compound	system	theory	remark	E$_{TS}$ (ref. neutral passivated site + h⁺ at the Si VBM) [eV]	E$_{fin}$ relative to the neutral passivated site and a separate hole at the Si VBM [eV]
SiO$_2$ on a Si(001) substrate (model #2)	Si dangling bond (backed by three Si, a centre of the Pb family) near the interface, 1.1 Å into the Si from interface 1, total charge +1, reaction: Si-H → bare Si + H in a nearby bond	r2SCAN	one path at one site in one model; the same calculation in HSE06 missed its lab check	2.43	1.74